At the DFT-r2SCAN level, neutral Vac_As (site 2 of 3) in GaAl6P4As3 in R3m (42-site supercell) shows a mean radial displacement of the defect's first coordination shell (positive outward) of -0.261 Å and a maximum change in position of a host atom of 0.327 Å. At the vdW-DF2 level, BaPdIn in C2/m shows an electronic DOS in a window of about ±0.2 eV centered on the Fermi energy of 0.680 states/eV per atom. According to DFT-PBEsol, neutral Vac_Ni (site 1 of 4) in MnPt2Ni5 in Pmmm (32-site supercell) has an electronic DOS in a window of about ±0.4 eV centered on the Fermi energy of 1.427 states/eV per atom, an electron spin polarization in an energy window around E_F of -20.92 %, a total magnetization of the cell of 25.9 Bohr magnetons and a maximum local spin moment of 3.251 Bohr magnetons. According to DFT-HSE06, tungsten digermanide in I4/mmm has an electronic DOS in a window of about ±0.4 eV centered on the Fermi energy of 0.159 states/eV per atom. At the DFT-r2SCAN level, the (11-20) surface plane of NaGeBiTe3 in P3m1 (t_film = 8.6 Å) shows an EA of 3.57 eV. At the PET-OMAD-S (machine-learned potential) level, Zr6GaBi2 in P-62m shows a formation enthalpy of -0.48 eV atom⁻¹. According to DFT-PBEsol, ordered Hf2Sb0.25As0.75 in Amm2 has an electronic DOS in a window of about ±0.4 eV centered on the Fermi energy of 0.564 states/eV per atom and an energy relative to the composition-weighted average of Hf2As and Hf2Sb in their I4/mmm forms of 21.93 meV atom⁻¹. At the r²SCANh level, neutral Vac_Fr in FrBe2BO3F2 in R32 (36-site supercell) shows a computed maximum gap around the Fermi energy of 7.214 eV, a computed E_gap (HOMO-LUMO) of 0.000 eV, a total magnetization of the cell of 1 Bohr magnetons and a maximum local spin moment of 0.096 Bohr magnetons. According to DFT-HSE06, a thin film exposing the (101) face of CaY4Pt5 (approximately 10 Å thick, {510} in cubic notation, with gold replacing the outermost platinum) has a work function of 3.56 eV. At the r²SCAN+D3(BJ)-ATM level, Sn_In (site 1 of 7) in a sheet of In7GaSe5S3 (site fraction 1/14) shows a computed maximum gap around the Fermi energy of 1.493 eV and a computed E_gap (HOMO-LUMO) of 0.000 eV. According to DFT-r2SCAN, the (1 1 0) surface plane of Y2V2O7 in C2/m (t_film = 16.0 Å) has an ionization energy of 3.28 eV. According to HSE12s, Pd2Se3 in R-3c has an electronic DOS in a window of about ±0.4 eV centered on the Fermi energy of 0.396 states/eV per atom. According to optPBE-vdW, the (0 1 0) surface plane of ScBi3S6 in P2_1/m (t_film = 7.7 Å) (remark: doubtful: it includes the strain energy of another functional's geometry) has a specific surface energy of 0.39 J m-2. At the DFT-r2SCAN level, neutral Sc_Hf (site 2 of 3) in ScHf5N6 in C2/m (36-atom supercell, referenced to the pure elements) (remark: doubtful) shows an E_form of -1.03 eV. According to HISS, the (1 0 0) surface plane of SrPd2InSi in P4/nmm (t_film = 8.7 Å) has a work function of 3.61 eV. At the HSEsol level, the (0001) surface plane of MnPt3 in P6_3/mmc (t_film = 9.0 Å) shows a computed VBM–CBM gap of 0.00 eV.